DFT results

| compound | symmetry | system | functional | calculated band gap [eV] |
|---|---|---|---|---|
| cubic Br6SbTl3 | Fm-3m, No. 225 | external pressure of 6 GPa | HSEsol | 0.00 |
| tetragonal Ba2HfO6Ta | P4/mmm, No. 123 | - | DFT-PBEsol | 0.00 |